Calculated properties

compound	space group	system	method	total spin magnetic moment of the cell [Bohr magnetons]	highest spin moment of any atom [Bohr magnetons]
Li₂VGeO₅	P4/nmm	Pb_Ge, site fraction 1/4	r2SCAN	2	0.417